1. Na2HPO4 [P21/c, monoclinic]: r²SCAN E_form -2.17 eV atom⁻¹; vs experimental value: Na2HPO4 (P21/m): formation enthalpy -1748.1 kJ/mol, or -2.2647 eV/atom (298 K)